Computed values

compound  symmetry  system  theory  remark  highest optical phonon frequency at Γ [1/cm]
SnSiO4  Cmmm  under biaxial strain of -1.5% in the (100) plane  PBEsol  without LO-TO splitting  858